First-principles data

1. WSeTe (P-3m1), P-3m1 order with 25% unlike pairs: PET-OMat-S+D3(BJ) (machine-learned potential) energy relative to the ordered P63mc structure 2.250 meV/atom
2. MgZn2O3 (P3m1, #156), P3m1 chemical order, 17% hetero-pairs: PBEsol energy relative to the ordered P63mc structure 2.269 meV/atom
3. TiCrAlC (P-3m1, #164), P3m1 chemical order, 17% hetero-pairs: LDA (remark: doubtful: it includes the strain energy of another functional's geometry) energy relative to the ordered P63mc structure 37.24 meV/atom
4. NbSiC2 (P3m1, #156), P3m1 chemical order, 12% hetero-pairs: PET-MAD-S 1.6 (machine-learned potential) energy relative to the ordered P63mc structure -114.1 meV/atom
5. TiSiC2 (P3m1, #156), P3m1 chemical order, 12% hetero-pairs: PBEsol (remark: doubtful: it includes the strain energy of another functional's geometry) energy relative to the ordered P63mc structure -80.54 meV/atom
6. Zn2SSe (P3m1), P3m1 order with 25% unlike pairs: PBEsol (remark: doubtful: it includes the strain energy of another functional's geometry) energy relative to the ordered P63mc structure -0.313 meV/atom
7. ZrSiC2 (P3m1), P3m1 order with 38% unlike pairs: PBEsol energy relative to the ordered P63mc structure -14.06 meV/atom
8. ordered W0.25Mo0.75N (Cmce, #64): r2SCAN (remark: doubtful: it includes the strain energy of another functional's geometry) energy relative to the ordered P63mc structure 23.30 meV/atom
9. Ga2AlN3 (P3m1), P3m1 order with 17% unlike pairs: PBE+D3 (remark: doubtful: it includes the strain energy of another functional's geometry) energy relative to the ordered P63mc structure 1.460 meV/atom
10. WAsBr (P-3m1, #164): MS2 (remark: doubtful: it includes the strain energy of another functional's geometry) energy relative to the ordered P63mc structure 23.13 meV/atom
11. WSiC2 (P3m1, #156), P3m1 chemical order, 38% hetero-pairs: PBE (remark: doubtful: it includes the strain energy of another functional's geometry) energy relative to the ordered P63mc structure -37.76 meV/atom
12. In3PAs2 (P3m1, #156), P3m1 chemical order, 17% hetero-pairs: PBE (remark: doubtful: it includes the strain energy of another functional's geometry) energy relative to the ordered P63mc structure -0.290 meV/atom
13. ordered Hg0.5Mg0.5Se (P3m1, #156), P3m1 chemical order, 38% hetero-pairs: SevenNet-l3i5 (machine-learned potential) energy relative to the ordered P63mc structure -10.02 meV/atom
14. WSSe (P3m1, #156): PBE+D3(BJ) energy relative to the ordered P63mc structure 4.143 meV/atom
15. PbSiC2 (P3m1, #156), P3m1 chemical order, 12% hetero-pairs: PET-OMat-S (machine-learned potential) energy relative to the ordered P63mc structure 29.98 meV/atom
16. TaSiC2 (P3m1, #156), P3m1 chemical order, 38% hetero-pairs: r2SCAN (remark: doubtful: it includes the strain energy of another functional's geometry) energy relative to the ordered P63mc structure -44.79 meV/atom
17. InNbC2 (P3m1), P3m1 order with 38% unlike pairs: PBE (remark: doubtful: it includes the strain energy of another functional's geometry) energy relative to the ordered P63mc structure 46.99 meV/atom